Relaxed structures from a DFT study of atomic O adsorbed on Si-terminated NbSi2(10-12) precovered with 13.7 Si per nm²

They can include metastable forms and reference structures, such as a clean host or a free molecule. Learned potentials proposed many of the starting structures, and made any amorphous part.

A slab (Nb27OSi81), relaxed in rev-vdW-DF2 with the first 45 atoms held:
109
Lattice="14.3393 0 0 -4.658 10.7008 0 0 0 22.5" pbc="T T F"
Si 10.837 1.617 6
Si 6.56 2.243 6.037
Si -0.275 5.184 6
Si 9.787 5.81 6.037
Si 2.952 8.751 6
Si -1.325 9.377 6.037
Si 13.782 0.504 6.487
Si 2.67 4.071 6.487
Si 5.897 7.638 6.487
Nb 8.364 0.541 6.881
Si 4.105 1.081 6.863
Nb 11.592 4.108 6.881
Si 7.332 4.648 6.863
Nb 0.479 7.674 6.881
Si 10.559 8.215 6.863
Nb 0.284 2.986 7.313
Nb 3.511 6.553 7.313
Nb 6.738 10.12 7.313
Nb 1.702 0.082 7.744
Nb 4.929 3.648 7.744
Nb 8.156 7.215 7.744
Si 9.119 3.031 7.763
Si -1.993 6.598 7.763
Si 1.234 10.165 7.763
Si 12.238 1.901 8.138
Si 1.126 5.468 8.138
Si 4.353 9.035 8.138
Si 6.803 2.023 8.588
Si 2.526 2.649 8.626
Si 10.03 5.59 8.588
Si 5.753 6.216 8.626
Si -1.082 9.157 8.588
Si 8.981 9.783 8.626
Si 9.748 0.911 9.076
Si -1.364 4.478 9.076
Si 1.863 8.045 9.076
Nb 4.331 0.947 9.47
Si 0.071 1.487 9.451
Nb 7.558 4.514 9.47
Si 3.298 5.054 9.451
Nb 10.785 8.081 9.47
Si 6.525 8.621 9.451
Nb 10.589 3.393 9.901
Nb -0.523 6.96 9.901
Nb 2.704 10.526 9.901
Nb 11.997 0.481 10.321
Si 5.084 3.432 10.319
Nb 0.883 4.057 10.329
Si 8.324 7.008 10.322
Nb 4.118 7.639 10.342
Si -2.804 10.55 10.316
Si 8.208 2.28 10.704
Si 11.463 5.837 10.706
Si 0.318 9.431 10.693
Si 12.855 3.054 11.141
Si 5.945 5.981 11.148
Si 2.785 2.437 11.182
Si 1.727 6.635 11.155
Si 9.241 9.552 11.163
Si 4.933 10.161 11.187
Si 9.009 4.869 11.598
Si -2.14 8.417 11.647
Si 5.755 1.346 11.679
Nb 0.306 1.315 12.116
Si 10.41 1.899 12.11
Nb 3.526 4.947 12.104
Si -0.74 5.498 12.129
Nb 6.762 8.488 12.14
Si 2.485 9.036 12.094
Nb 3.339 0.23 12.414
Nb 6.583 3.803 12.424
Nb 9.797 7.344 12.488
Si 12.225 0.18 12.896
Si 1.175 3.763 12.856
Nb 11.188 4.439 12.943
Nb 0.072 8.043 12.898
Nb 7.999 0.856 12.961
Si 4.164 7.436 12.975
Si 7.53 6.17 13.069
Si 4.287 2.665 13.267
Si -3.55 9.678 13.358
Si 12.751 2.482 13.527
Si 8.851 3.293 13.564
Si 1.671 6.029 13.64
Si 1.006 10.422 13.563
Si -2.206 6.787 13.753
Si 5.342 10.108 13.816
Si 4.716 5.336 14.414
Si 8.502 8.69 14.371
Si 1.53 1.953 14.472
Si 6.003 7.631 14.57
Si -1.53 9.751 14.741
Si 13.979 0.347 14.774
Si 7.028 4.791 14.995
Si 9.091 6.306 15.029
Si 1.482 7.858 15.15
Si 3.737 1.345 15.213
Si 0.669 4.15 15.235
Si 3.262 9.502 15.235
Si 12.577 3.923 15.387
Si 6.673 0.759 15.547
Si 8.786 1.869 15.498
Si 10.095 4.149 15.56
Si -0.958 7.662 15.632
Si 10.756 0.571 15.818
O 3.821 5.28 15.825
Si 2.238 5.739 16.235
Si 12.788 1.67 16.406
Si 5.296 9.079 16.379

A slab (Nb27OSi81), relaxed in rev-vdW-DF2 with the first 45 atoms held:
109
Lattice="14.3393 0 0 -4.658 10.7008 0 0 0 22.5" pbc="T T F"
Si 10.837 1.617 6
Si 6.56 2.243 6.037
Si -0.275 5.184 6
Si 9.787 5.81 6.037
Si 2.952 8.751 6
Si -1.325 9.377 6.037
Si 13.782 0.504 6.487
Si 2.67 4.071 6.487
Si 5.897 7.638 6.487
Nb 8.364 0.541 6.881
Si 4.105 1.081 6.863
Nb 11.592 4.108 6.881
Si 7.332 4.648 6.863
Nb 0.479 7.674 6.881
Si 10.559 8.215 6.863
Nb 0.284 2.986 7.313
Nb 3.511 6.553 7.313
Nb 6.738 10.12 7.313
Nb 1.702 0.082 7.744
Nb 4.929 3.648 7.744
Nb 8.156 7.215 7.744
Si 9.119 3.031 7.763
Si -1.993 6.598 7.763
Si 1.234 10.165 7.763
Si 12.238 1.901 8.138
Si 1.126 5.468 8.138
Si 4.353 9.035 8.138
Si 6.803 2.023 8.588
Si 2.526 2.649 8.626
Si 10.03 5.59 8.588
Si 5.753 6.216 8.626
Si -1.082 9.157 8.588
Si 8.981 9.783 8.626
Si 9.748 0.911 9.076
Si -1.364 4.478 9.076
Si 1.863 8.045 9.076
Nb 4.331 0.947 9.47
Si 0.071 1.487 9.451
Nb 7.558 4.514 9.47
Si 3.298 5.054 9.451
Nb 10.785 8.081 9.47
Si 6.525 8.621 9.451
Nb 10.589 3.393 9.901
Nb -0.523 6.96 9.901
Nb 2.704 10.526 9.901
Nb 12.002 0.477 10.323
Si 5.08 3.428 10.309
Nb 0.89 4.069 10.344
Si 8.329 7.016 10.331
Nb 4.113 7.632 10.324
Si -2.809 10.548 10.313
Si 8.214 2.274 10.699
Si 11.471 5.84 10.708
Si 0.31 9.429 10.698
Si 12.86 3.049 11.101
Si 5.945 5.977 11.15
Si 2.78 2.441 11.19
Si 1.723 6.64 11.156
Si 9.247 9.554 11.182
Si 4.931 10.164 11.19
Si 9.007 4.895 11.606
Si 5.753 1.342 11.676
Si -2.151 8.412 11.661
Nb 0.328 1.334 12.118
Si 10.421 1.884 12.107
Nb 3.531 4.954 12.077
Si -0.743 5.502 12.148
Si 2.482 9.038 12.107
Nb 6.742 8.485 12.156
Nb 3.343 0.229 12.395
Nb 6.589 3.788 12.4
Nb 9.765 7.349 12.511
Si 12.23 0.184 12.909
Si 1.195 3.816 12.89
Nb 11.198 4.418 12.917
Si 4.195 7.468 12.926
Nb 0.066 8.051 12.916
Nb 7.998 0.853 12.969
Si 7.482 6.146 13.107
Si 4.286 2.685 13.249
Si 12.805 2.529 13.449
Si -3.553 9.706 13.377
Si 8.877 3.274 13.503
Si 1.004 10.439 13.565
Si 1.719 6.081 13.661
Si -2.234 6.796 13.755
Si 5.35 10.137 13.837
Si 8.47 8.683 14.364
Si 4.356 5.598 14.545
Si 1.436 2.051 14.563
Si 5.976 7.663 14.605
Si -1.522 9.799 14.732
Si 13.941 0.336 14.794
Si 6.71 4.751 14.928
Si 3.67 1.401 15.185
Si 1.411 7.902 15.208
Si 3.221 9.529 15.238
Si 8.664 6.279 15.293
Si 0.873 4.293 15.354
Si 8.79 1.89 15.491
Si 12.326 3.659 15.472
Si 9.969 4.217 15.475
Si 6.655 0.803 15.552
Si -1.025 7.711 15.64
Si 10.693 0.514 15.886
O -0.689 4.631 15.882
Si 2.513 5.916 16.153
Si 5.202 9.045 16.434
Si 12.731 1.523 16.528

A slab (Nb27OSi81), relaxed in rev-vdW-DF2 with the first 45 atoms held:
109
Lattice="14.3393 0 0 -4.658 10.7008 0 0 0 22.5" pbc="T T F"
Si 10.837 1.617 6
Si 6.56 2.243 6.037
Si -0.275 5.184 6
Si 9.787 5.81 6.037
Si 2.952 8.751 6
Si -1.325 9.377 6.037
Si 13.782 0.504 6.487
Si 2.67 4.071 6.487
Si 5.897 7.638 6.487
Nb 8.364 0.541 6.881
Si 4.105 1.081 6.863
Nb 11.592 4.108 6.881
Si 7.332 4.648 6.863
Nb 0.479 7.674 6.881
Si 10.559 8.215 6.863
Nb 0.284 2.986 7.313
Nb 3.511 6.553 7.313
Nb 6.738 10.12 7.313
Nb 1.702 0.082 7.744
Nb 4.929 3.648 7.744
Nb 8.156 7.215 7.744
Si 9.119 3.031 7.763
Si -1.993 6.598 7.763
Si 1.234 10.165 7.763
Si 12.238 1.901 8.138
Si 1.126 5.468 8.138
Si 4.353 9.035 8.138
Si 6.803 2.023 8.588
Si 2.526 2.649 8.626
Si 10.03 5.59 8.588
Si 5.753 6.216 8.626
Si -1.082 9.157 8.588
Si 8.981 9.783 8.626
Si 9.748 0.911 9.076
Si -1.364 4.478 9.076
Si 1.863 8.045 9.076
Nb 4.331 0.947 9.47
Si 0.071 1.487 9.451
Nb 7.558 4.514 9.47
Si 3.298 5.054 9.451
Nb 10.785 8.081 9.47
Si 6.525 8.621 9.451
Nb 10.589 3.393 9.901
Nb -0.523 6.96 9.901
Nb 2.704 10.526 9.901
Nb 11.995 0.473 10.292
Si 5.083 3.431 10.317
Nb 0.892 4.062 10.338
Si 8.332 7.006 10.346
Nb 4.116 7.629 10.319
Si -2.816 10.554 10.316
Si 8.212 2.283 10.715
Si 11.461 5.848 10.694
Si 0.313 9.427 10.692
Si 2.775 2.427 11.182
Si 12.873 3.049 11.161
Si 5.946 5.973 11.166
Si 1.726 6.633 11.156
Si 9.244 9.55 11.166
Si 4.931 10.163 11.183
Si -2.146 8.425 11.643
Si 5.751 1.344 11.672
Si 8.984 4.877 11.653
Nb 0.304 1.312 12.123
Si 10.387 1.908 12.133
Nb 3.525 4.942 12.08
Si -0.735 5.487 12.102
Si 2.484 9.041 12.095
Nb 6.715 8.487 12.162
Nb 3.342 0.22 12.397
Nb 6.591 3.794 12.44
Nb 9.758 7.353 12.534
Si 12.234 0.156 12.821
Si 1.217 3.766 12.871
Nb 11.25 4.436 12.869
Si 4.152 7.445 12.917
Nb 0.076 8.029 12.892
Nb 7.98 0.858 12.956
Si 4.278 2.669 13.245
Si 7.471 6.181 13.171
Si -3.552 9.692 13.346
Si 0.995 10.404 13.536
Si 12.601 2.378 13.607
Si 8.879 3.351 13.721
Si 1.667 6.015 13.663
Si -2.204 6.808 13.708
Si 5.316 10.137 13.82
Si 8.44 8.716 14.335
Si 4.388 5.552 14.542
Si 1.466 2.053 14.57
Si 5.874 7.701 14.594
Si -1.57 9.792 14.745
Si 14.016 0.383 14.757
Si 6.79 4.667 14.979
Si 10.321 5.225 15.076
Si 3.706 1.374 15.192
Si 1.443 7.866 15.177
Si 0.7 4.272 15.3
Si 3.223 9.51 15.259
Si -1.741 4.025 15.395
Si 6.573 0.739 15.491
Si 8.59 1.923 15.519
Si 8.404 6.481 15.485
Si -1 7.688 15.609
Si 10.548 0.589 15.83
Si 12.613 1.712 16.149
Si 2.432 5.836 16.134
O 11.343 4.717 16.323
Si 5.208 9.078 16.481

A slab (Nb27OSi81), relaxed in rev-vdW-DF2 with the first 45 atoms held:
109
Lattice="14.3393 0 0 -4.658 10.7008 0 0 0 22.5" pbc="T T F"
Si 10.837 1.617 6
Si 6.56 2.243 6.037
Si -0.275 5.184 6
Si 9.787 5.81 6.037
Si 2.952 8.751 6
Si -1.325 9.377 6.037
Si 13.782 0.504 6.487
Si 2.67 4.071 6.487
Si 5.897 7.638 6.487
Nb 8.364 0.541 6.881
Si 4.105 1.081 6.863
Nb 11.592 4.108 6.881
Si 7.332 4.648 6.863
Nb 0.479 7.674 6.881
Si 10.559 8.215 6.863
Nb 0.284 2.986 7.313
Nb 3.511 6.553 7.313
Nb 6.738 10.12 7.313
Nb 1.702 0.082 7.744
Nb 4.929 3.648 7.744
Nb 8.156 7.215 7.744
Si 9.119 3.031 7.763
Si -1.993 6.598 7.763
Si 1.234 10.165 7.763
Si 12.238 1.901 8.138
Si 1.126 5.468 8.138
Si 4.353 9.035 8.138
Si 6.803 2.023 8.588
Si 2.526 2.649 8.626
Si 10.03 5.59 8.588
Si 5.753 6.216 8.626
Si -1.082 9.157 8.588
Si 8.981 9.783 8.626
Si 9.748 0.911 9.076
Si -1.364 4.478 9.076
Si 1.863 8.045 9.076
Nb 4.331 0.947 9.47
Si 0.071 1.487 9.451
Nb 7.558 4.514 9.47
Si 3.298 5.054 9.451
Nb 10.785 8.081 9.47
Si 6.525 8.621 9.451
Nb 10.589 3.393 9.901
Nb -0.523 6.96 9.901
Nb 2.704 10.526 9.901
Nb 11.995 0.484 10.312
Si 5.084 3.428 10.311
Nb 0.886 4.067 10.343
Si 8.323 7.007 10.325
Nb 4.113 7.633 10.315
Si -2.804 10.55 10.319
Si 8.211 2.276 10.705
Si 11.461 5.835 10.704
Si 0.316 9.424 10.699
Si 5.946 5.982 11.144
Si 2.786 2.435 11.176
Si 12.854 3.061 11.156
Si 1.723 6.631 11.154
Si 9.233 9.554 11.169
Si 4.935 10.156 11.184
Si 9.002 4.883 11.611
Si 5.765 1.342 11.674
Si -2.13 8.406 11.655
Nb 0.307 1.312 12.145
Si 10.409 1.908 12.115
Nb 3.531 4.945 12.053
Si -0.746 5.498 12.117
Si 2.486 9.047 12.1
Nb 6.747 8.494 12.181
Nb 3.354 0.234 12.417
Nb 6.584 3.804 12.418
Nb 9.781 7.337 12.498
Si 12.224 0.204 12.866
Si 1.205 3.778 12.879
Nb 11.213 4.425 12.93
Si 4.171 7.452 12.905
Nb 0.091 8.033 12.919
Nb 8.01 0.872 12.978
Si 7.455 6.18 13.103
Si 4.291 2.678 13.252
Si -3.509 9.69 13.329
Si 12.759 2.488 13.578
Si 8.848 3.328 13.575
Si 1.011 10.43 13.576
Si 1.736 6.027 13.667
Si -2.217 6.79 13.753
Si 5.368 10.146 13.819
Si 8.702 8.76 14.415
Si 1.602 1.954 14.465
Si 4.372 5.523 14.5
Si 5.892 7.592 14.565
Si 14.021 0.393 14.777
Si -1.531 9.756 14.756
Si 6.839 4.816 14.987
Si 9.067 6.218 14.968
Si 3.813 1.336 15.213
Si 1.485 7.861 15.194
Si 3.296 9.511 15.22
Si 0.795 4.194 15.285
Si -1.721 4.045 15.367
Si 8.806 1.902 15.527
Si 6.697 0.766 15.554
Si 10.103 4.155 15.551
Si -0.969 7.657 15.627
Si 10.789 0.615 15.803
O 8.792 7.701 15.761
Si 2.479 5.8 16.128
Si 12.819 1.759 16.359
Si 5.342 9.11 16.385
